MoK2OF5 in I4mm by rMGGAC => net magnetic moment μ 0.11 Bohr magnetons per atom
BiSe2 in P-1, silicon at the bismuth position (Si(Bi)), 1 of 12 replaced by rVV10 => lattice parameter a 4.209 angstrom, unit-cell parameter b 5.851 angstrom, lattice parameter c 7.797 angstrom, mean dopant-site bond length (CN = 7) 2.856 angstrom, relative change in volume per atom -2.319 %